Relaxed structures from a DFT study of Te on Si's site at the perfect screw dislocation in Si (Fd-3m)

They can include metastable forms and reference structures, such as a clean host or a free molecule. Learned potentials proposed many of the starting structures, and made any amorphous part.

The defect in the dipole's cell (Si575Te), relaxed in r2SCAN:
576
Lattice="20.3435 -18.8596 1.9249 19.8426 18.8596 -1.9245 0 0 15.3992" pbc="T T T"
Si 28.891 9.815 -0.95
Si 13.286 8.968 -0.701
Si 26.657 9.073 -0.731
Si 13.279 6.611 -0.632
Si 15.506 9.771 -0.556
Si 24.413 13.013 -0.573
Si 17.764 5.874 -0.464
Si 24.439 5.925 -0.528
Si 19.982 6.682 -0.452
Si 19.975 9.038 -0.494
Si 22.196 9.845 -0.534
Si 15.508 12.128 -0.523
Si 22.191 12.204 -0.482
Si 17.726 12.933 -0.444
Si 17.79 3.52 -0.323
Si 17.709 15.288 -0.31
Si 19.918 16.105 -0.288
Si 13.569 -0.454 0.047
Si 15.734 0.361 -0.033
Si 32.589 0.389 -0.001
Si 39.062 0.387 0.012
Si 19.852 18.457 -0.04
Si 5.597 0.443 0.083
Si 24.65 -3.499 0.389
Si 13.504 -2.813 0.359
Si 5.486 2.787 0.359
Si 34.537 3.487 0.404
Si 26.875 -2.692 0.54
Si 11.319 -3.702 0.645
Si 28.687 0.663 0.571
Si 32.311 2.694 0.554
Si 7.718 3.51 0.607
Si 11.306 -6.021 0.721
Si 7.711 5.885 0.7
Si 29.148 -6.66 0.83
Si 30.011 6.677 0.862
Si 30.021 9.036 0.93
Si 9.055 -6.686 1.048
Si 9.926 6.653 1.044
Si 9.927 9.018 0.962
Si 31.365 -5.889 1.163
Si 27.754 6.031 1.189
Si 12.163 9.764 1.178
Si 25.543 9.857 1.238
Si 31.37 -3.502 1.26
Si 12.204 2.676 1.347
Si 27.731 3.716 1.282
Si 14.412 5.837 1.336
Si 25.544 12.22 1.301
Si 6.764 -2.663 1.38
Si 16.633 6.642 1.436
Si 23.321 6.709 1.405
Si 16.629 8.999 1.385
Si 23.318 9.066 1.374
Si 18.849 9.804 1.43
Si 14.388 12.908 1.392
Si 4.545 -3.484 1.502
Si 33.607 -2.798 1.536
Si 25.554 2.8 1.545
Si 14.426 3.481 1.486
Si 21.102 5.904 1.48
Si 18.844 12.159 1.473
Si 21.06 12.968 1.466
Si 10.285 -0.55 1.603
Si 18.913 2.734 1.635
Si 21.124 3.548 1.612
Si 21.034 15.322 1.608
Si 33.566 -0.465 1.919
Si 16.78 -0.433 1.95
Si 23.326 -0.38 1.924
Si 2.198 0.417 1.909
Si 12.405 0.353 1.881
Si 18.985 0.384 1.897
Si 25.489 0.439 1.862
Si 35.766 0.365 1.946
Si 6.677 -0.339 2.029
Si 19.156 -16.121 2.187
Si 21.368 -15.305 2.205
Si 21.279 -3.539 2.204
Si 16.832 -2.785 2.182
Si 21.348 -12.95 2.335
Si 19.09 -6.699 2.337
Si 21.308 -5.893 2.345
Si 14.62 -3.589 2.289
Si 23.49 -2.722 2.25
Si 35.664 2.709 2.28
Si 4.36 3.575 2.286
Si 16.887 -12.214 2.38
Si 23.567 -12.147 2.408
Si 16.877 -9.858 2.427
Si 23.566 -9.789 2.438
Si 19.099 -9.055 2.382
Si 14.632 -5.944 2.421
Si 14.664 -13.011 2.478
Si 25.791 -6.625 2.508
Si 10.155 -2.773 2.513
Si 12.413 -9.088 2.628
Si 25.786 -8.981 2.573
Si 12.417 -6.74 2.633
Si 28.04 -3.488 2.578
Si 31.15 3.503 2.593
Si 28.028 -5.858 2.696
Si 8.813 2.867 2.654
Si 31.149 5.866 2.715
Si 8.711 0.562 2.932
Si 28.891 9.836 2.908
Si 7.935 -5.865 3.039
Si 28.743 0.608 3.002
Si 11.06 5.847 3.037
Si 32.513 -6.741 3.091
Si 28.893 2.923 3.133
Si 13.286 8.981 3.145
Si 26.654 9.097 3.148
Si 7.947 -3.496 3.157
Si 30.249 -2.758 3.201
Si 11.061 3.481 3.18
Si 13.287 6.623 3.217
Si 26.644 6.748 3.164
Si 24.43 5.94 3.333
Si 15.508 9.774 3.294
Si 22.192 9.839 3.314
Si 15.506 12.13 3.327
Si 24.41 13.001 3.267
Si 17.757 5.867 3.384
Si 19.976 6.676 3.396
Si 19.972 9.032 3.354
Si 22.189 12.196 3.365
Si 17.725 12.934 3.406
Si 34.725 -3.597 3.453
Si 3.398 -2.717 3.485
Si 15.564 2.697 3.471
Si 17.78 3.511 3.523
Si 24.438 3.585 3.462
Si 17.704 15.289 3.541
Si 36.936 -2.787 3.557
Si 22.232 2.772 3.563
Si 19.913 16.106 3.567
Si 3.243 -0.378 3.824
Si 36.914 -0.434 3.816
Si 26.709 -0.334 3.774
Si 15.605 0.355 3.826
Si 22.268 0.422 3.828
Si 19.851 18.456 3.844
Si 13.38 -0.459 3.929
Si 20.086 -0.403 3.854
Si 5.408 0.437 3.9
Si 32.504 0.371 3.899
Si 39.108 0.386 3.854
Si 22.494 -16.093 4.104
Si 18.037 -15.341 4.148
Si 17.949 -3.57 4.123
Si 20.159 -2.754 4.099
Si 24.632 -3.489 4.238
Si 13.491 -2.803 4.208
Si 30.391 -0.552 4.165
Si 5.471 2.794 4.211
Si 18.01 -12.985 4.284
Si 24.687 -12.931 4.335
Si 20.23 -12.178 4.27
Si 20.222 -9.822 4.309
Si 22.444 -9.018 4.349
Si 15.755 -6.725 4.334
Si 22.436 -6.659 4.296
Si 17.973 -5.924 4.256
Si 34.526 3.494 4.265
Si 13.54 -12.234 4.447
Si 15.758 -9.082 4.368
Si 24.658 -5.851 4.39
Si 26.849 -2.667 4.359
Si 32.303 2.695 4.416
Si 26.91 -12.151 4.504
Si 13.539 -9.882 4.508
Si 26.911 -9.796 4.514
Si 11.259 -3.524 4.46
Si 7.657 3.683 4.493
Si 11.266 -5.898 4.558
Si 7.669 6.001 4.566
Si 29.15 -6.689 4.682
Si 30.012 6.666 4.705
Si 29.141 -9.047 4.757
Si 9.932 9.018 4.812
Si 30.018 9.027 4.774
Si 9.051 -6.662 4.907
Si 9.922 6.662 4.889
Si 31.403 -6.023 5.001
Si 27.782 5.935 5.042
Si 12.169 9.746 5.043
Si 31.417 -3.701 5.061
Si 27.775 3.58 5.139
Si 25.527 9.883 5.097
Si 6.774 -2.695 5.202
Si 12.214 2.648 5.226
Si 14.41 5.83 5.188
Si 16.629 8.995 5.234
Si 23.31 9.072 5.228
Si 25.53 12.234 5.16
Si 14.388 12.904 5.245
Si 4.553 -3.502 5.341
Si 14.434 3.468 5.343
Si 21.093 5.909 5.333
Si 16.633 6.637 5.287
Si 23.308 6.717 5.261
Si 18.851 9.802 5.279
Si 18.847 12.159 5.321
Si 21.066 12.97 5.315
Si 33.601 -2.815 5.377
Si 25.561 2.798 5.387
Si 8.691 0.532 5.453
Si 18.902 2.737 5.484
Si 21.111 3.555 5.466
Si 21.044 15.327 5.454
Si 33.664 -0.459 5.722
Si 6.572 -0.371 5.734
Si 18.96 0.386 5.73
Si 25.615 0.45 5.683
Si 16.774 -0.435 5.757
Si 23.412 -0.37 5.765
Si 2.209 0.415 5.814
Si 35.832 0.358 5.782
Si 12.302 0.324 5.877
Si 19.169 -16.124 6.035
Si 16.824 -2.785 6.025
Si 21.379 -15.313 6.053
Si 14.614 -3.593 6.135
Si 21.281 -3.532 6.057
Si 23.492 -2.715 6.104
Si 35.677 2.699 6.12
Si 4.357 3.572 6.143
Si 21.354 -12.958 6.184
Si 16.885 -12.21 6.232
Si 19.099 -9.051 6.234
Si 19.091 -6.695 6.191
Si 21.309 -5.888 6.197
Si 14.663 -13.01 6.335
Si 23.573 -12.156 6.258
Si 16.878 -9.853 6.28
Si 23.565 -9.8 6.287
Si 25.783 -6.658 6.35
Si 14.632 -5.947 6.263
Si 25.791 -9.02 6.417
Si 12.408 -6.728 6.436
Si 28.002 -3.514 6.389
Si 8.821 2.755 6.361
Si 31.117 3.488 6.448
Si 12.407 -9.084 6.451
Si 28.008 -5.879 6.534
Si 10.166 -2.881 6.507
Si 31.133 5.856 6.566
Si 30.358 -0.589 6.665
Si 10.268 -0.576 6.782
Si 28.889 9.821 6.754
Si 7.918 -5.859 6.899
Si 30.252 -2.902 6.899
Si 11.043 5.845 6.882
Si 32.523 -6.771 6.965
Si 7.918 -3.494 7.037
Si 28.891 2.795 7.041
Si 11.03 3.477 7.003
Si 26.642 6.745 6.976
Si 13.287 8.962 7.002
Si 26.651 9.089 6.978
Si 13.281 6.607 7.07
Si 15.507 9.768 7.144
Si 24.412 13.013 7.132
Si 17.763 5.875 7.239
Si 24.43 5.937 7.175
Si 19.974 9.039 7.208
Si 22.194 9.846 7.17
Si 15.507 12.124 7.175
Si 22.19 12.204 7.22
Si 34.717 -3.6 7.3
Si 3.418 -2.72 7.329
Si 15.58 2.705 7.332
Si 24.441 3.583 7.306
Si 19.981 6.683 7.253
Si 17.725 12.928 7.254
Si 36.927 -2.792 7.409
Si 22.231 2.77 7.406
Si 17.79 3.522 7.381
Si 17.705 15.283 7.386
Si 19.914 16.103 7.412
Si 32.387 0.314 7.589
Si 22.263 0.417 7.644
Si 13.57 -0.452 7.75
Si 3.379 -0.377 7.687
Si 20.064 -0.403 7.689
Si 26.622 -0.377 7.684
Si 36.882 -0.445 7.688
Si 15.734 0.364 7.672
Si 39.067 0.384 7.714
Si 19.851 18.455 7.663
Si 5.601 0.442 7.785
Si 20.15 -2.754 7.947
Si 28.728 0.572 7.867
Si 22.489 -16.092 7.967
Si 18.042 -15.34 7.992
Si 17.941 -3.565 7.972
Si 18.013 -12.986 8.13
Si 20.231 -12.18 8.116
Si 22.434 -6.666 8.144
Si 17.965 -5.921 8.106
Si 24.63 -3.509 8.08
Si 13.505 -2.811 8.061
Si 5.486 2.786 8.061
Si 34.518 3.466 8.098
Si 24.688 -12.933 8.195
Si 20.222 -9.826 8.157
Si 15.752 -9.081 8.22
Si 22.442 -9.022 8.196
Si 15.746 -6.724 8.186
Si 24.655 -5.868 8.233
Si 26.848 -2.702 8.21
Si 32.299 2.642 8.222
Si 13.524 -12.227 8.297
Si 11.32 -3.7 8.347
Si 7.718 3.509 8.308
Si 26.904 -12.135 8.402
Si 13.523 -9.863 8.355
Si 26.907 -9.786 8.39
Si 11.307 -6.018 8.423
Si 7.711 5.883 8.401
Si 29.144 -6.688 8.522
Si 29.143 -9.047 8.607
Si 30.012 6.671 8.557
Si 30.021 9.03 8.628
Si 9.055 -6.681 8.75
Si 9.926 6.652 8.746
Si 9.926 9.016 8.663
Si 31.383 -5.978 8.834
Si 31.388 -3.636 8.878
Si 27.753 3.684 8.949
Si 27.76 6.005 8.877
Si 12.163 9.755 8.886
Si 12.204 2.678 9.049
Si 14.41 5.844 9.043
Si 25.544 9.856 8.951
Si 25.545 12.219 9.008
Si 6.765 -2.663 9.082
Si 16.632 6.645 9.138
Si 23.321 6.712 9.113
Si 16.627 9.001 9.087
Si 23.317 9.068 9.079
Si 18.848 9.805 9.132
Si 14.385 12.906 9.088
Si 4.546 -3.485 9.205
Si 33.58 -2.818 9.22
Si 25.565 2.797 9.227
Si 14.425 3.486 9.191
Si 21.103 5.905 9.186
Si 18.841 12.159 9.175
Si 21.058 12.968 9.167
Si 10.286 -0.548 9.304
Si 18.915 2.735 9.34
Si 21.126 3.549 9.32
Si 21.031 15.321 9.308
Si 33.479 -0.469 9.525
Si 25.492 0.44 9.537
Si 23.329 -0.381 9.614
Si 35.704 0.345 9.613
Si 2.198 0.416 9.611
Si 12.405 0.355 9.583
Si 18.984 0.385 9.611
Si 16.779 -0.432 9.658
Si 6.679 -0.338 9.732
Si 19.156 -16.125 9.888
Si 21.367 -15.308 9.907
Si 21.277 -3.541 9.903
Si 16.832 -2.785 9.886
Si 23.486 -2.723 9.945
Si 21.345 -12.953 10.036
Si 19.088 -6.702 10.037
Si 21.306 -5.895 10.045
Si 14.62 -3.589 9.991
Si 35.645 2.69 9.974
Si 4.361 3.576 9.987
Si 16.878 -12.222 10.078
Si 23.564 -12.151 10.108
Si 16.874 -9.864 10.127
Si 23.563 -9.795 10.137
Si 19.096 -9.059 10.082
Si 14.632 -5.944 10.122
Si 14.654 -13.029 10.172
Si 25.784 -6.64 10.201
Si 28.019 -3.519 10.23
Si 10.155 -2.772 10.214
Si 12.413 -9.09 10.329
Si 25.782 -8.992 10.271
Si 12.417 -6.742 10.334
Si 28.784 0.551 10.327
Si 31.154 3.48 10.262
Si 28.018 -5.878 10.38
Si 8.813 2.868 10.355
Si 31.151 5.844 10.406
Si 8.712 0.563 10.634
Si 28.894 9.827 10.608
Si 7.935 -5.865 10.742
Si 11.059 5.85 10.74
Si 32.515 -6.756 10.793
Si 30.262 -2.881 10.76
Si 28.92 2.834 10.773
Si 7.948 -3.496 10.859
Si 11.061 3.484 10.882
Si 13.284 6.633 10.927
Si 26.664 6.713 10.865
Si 13.28 8.995 10.86
Si 26.664 9.072 10.851
Si 24.441 5.93 11.032
Si 15.506 9.779 10.996
Si 22.192 9.839 11.017
Si 15.502 12.136 11.027
Si 24.409 13.002 10.97
Si 34.715 -3.599 11.139
Si 17.757 5.868 11.086
Si 19.976 6.677 11.099
Si 19.971 9.033 11.056
Si 22.188 12.196 11.066
Si 17.721 12.938 11.107
Si 36.927 -2.792 11.249
Si 3.396 -2.717 11.186
Si 15.564 2.697 11.173
Si 17.78 3.512 11.226
Si 24.461 3.576 11.156
Si 17.697 15.293 11.239
Si 22.25 2.766 11.264
Si 19.907 16.108 11.265
Si 30.38 -0.681 11.393
Si 26.803 -0.34 11.38
Si 3.243 -0.376 11.525
Si 36.874 -0.44 11.49
Si 15.604 0.355 11.531
Si 22.302 0.416 11.535
Si 39.08 0.383 11.543
Si 19.834 18.457 11.535
Si 13.379 -0.46 11.632
Si 20.109 -0.403 11.561
Si 32.474 0.336 11.552
Si 5.408 0.438 11.601
Si 22.494 -16.093 11.805
Si 18.021 -15.351 11.845
Si 17.954 -3.571 11.825
Si 20.166 -2.755 11.802
Si 24.648 -3.487 11.923
Si 13.491 -2.804 11.909
Si 5.473 2.797 11.911
Si 18.003 -12.993 11.982
Si 24.688 -12.93 12.035
Si 20.224 -12.182 11.97
Si 20.22 -9.824 12.009
Si 22.443 -9.018 12.047
Si 15.756 -6.728 12.034
Si 22.44 -6.658 11.994
Si 17.974 -5.925 11.956
Si 26.87 -2.662 12.02
Si 34.502 3.47 11.963
Si 13.537 -12.245 12.143
Si 15.757 -9.085 12.068
Si 24.665 -5.85 12.083
Si 32.273 2.662 12.104
Si 26.911 -12.148 12.204
Si 13.539 -9.891 12.207
Si 26.913 -9.793 12.213
Si 11.259 -3.526 12.16
Si 7.658 3.687 12.194
Si 11.266 -5.901 12.258
Si 7.671 6.006 12.267
Si 29.148 -6.678 12.376
Si 30.021 6.645 12.4
Si 29.142 -9.039 12.458
Si 9.93 9.03 12.514
Si 30.02 9.011 12.473
Si 9.052 -6.669 12.607
Si 9.923 6.671 12.591
Si 31.4 -6.009 12.698
Si 31.426 -3.676 12.708
Si 27.809 5.87 12.739
Si 27.824 3.485 12.834
Si 12.159 9.783 12.757
Si 25.532 9.873 12.791
Si 6.773 -2.694 12.902
Si 12.213 2.648 12.925
Si 14.409 5.831 12.889
Si 16.628 8.998 12.935
Si 23.314 9.066 12.926
Si 25.532 12.227 12.857
Si 14.386 12.914 12.949
Si 4.552 -3.501 13.042
Si 14.433 3.468 13.043
Si 21.098 5.905 13.032
Si 16.631 6.64 12.987
Si 23.316 6.709 12.959
Si 18.85 9.805 12.98
Si 18.846 12.162 13.021
Si 21.065 12.972 13.014
Si 33.607 -2.817 13.077
Si 25.59 2.781 13.082
Si 8.691 0.533 13.154
Si 18.909 2.735 13.183
Si 21.121 3.55 13.162
Si 21.041 15.329 13.152
Si 33.643 -0.46 13.406
Si 6.572 -0.37 13.435
Si 18.971 0.383 13.429
Si 25.732 0.44 13.35
Si 16.781 -0.437 13.456
Si 23.492 -0.373 13.458
Si 2.197 0.417 13.509
Si 35.816 0.358 13.472
Si 12.299 0.323 13.576
Si 19.161 -16.126 13.73
Si 16.826 -2.787 13.724
Si 21.374 -15.314 13.751
Si 14.616 -3.596 13.835
Si 21.298 -3.53 13.757
Si 23.519 -2.716 13.8
Si 35.669 2.698 13.816
Si 4.357 3.576 13.841
Si 21.353 -12.958 13.882
Si 16.876 -12.22 13.931
Si 19.097 -9.053 13.934
Si 19.094 -6.696 13.89
Si 21.316 -5.887 13.896
Si 14.652 -13.027 14.034
Si 23.573 -12.153 13.957
Si 16.875 -9.86 13.979
Si 23.567 -9.795 13.986
Si 25.786 -6.648 14.049
Si 14.631 -5.95 13.962
Si 12.407 -9.091 14.15
Si 25.796 -9.012 14.116
Si 12.408 -6.734 14.135
Si 27.974 -3.489 14.072
Si 8.822 2.756 14.061
Si 28.013 -5.862 14.232
Si 10.164 -2.883 14.206
Si 31.12 3.476 14.156
Te 30.318 -0.404 14.33
Si 31.133 5.848 14.274
Si 10.266 -0.577 14.482
Si 7.918 -5.862 14.597
Si 30.245 -2.972 14.582
Si 11.043 5.846 14.58
Si 32.505 -6.718 14.685
Si 7.917 -3.496 14.735
Si 11.03 3.478 14.702
Si 26.654 6.722 14.66
Si 28.904 2.785 14.831
Si 34.722 -3.592 15.003
Si 3.415 -2.717 15.026
Si 15.582 2.701 15.027
Si 24.455 3.569 14.999
Si 36.93 -2.786 15.113
Si 22.242 2.765 15.102
Si 22.299 0.412 15.329
Si 3.373 -0.374 15.382
Si 20.088 -0.404 15.38
Si 26.673 -0.363 15.434
Si 36.874 -0.437 15.384
Si 20.159 -2.754 15.644
Si 22.488 -16.09 15.664
Si 18.038 -15.341 15.69
Si 17.946 -3.565 15.669
Si 18.011 -12.986 15.829
Si 20.23 -12.179 15.815
Si 22.44 -6.661 15.844
Si 17.967 -5.922 15.804
Si 24.691 -12.927 15.894
Si 20.224 -9.823 15.856
Si 15.751 -9.084 15.918
Si 22.445 -9.018 15.896
Si 15.747 -6.726 15.884
Si 24.664 -5.858 15.935
Si 13.524 -12.233 15.998
Si 26.906 -12.126 16.102
Si 13.522 -9.868 16.054
Si 26.911 -9.774 16.092
Si 29.147 -9.027 16.31
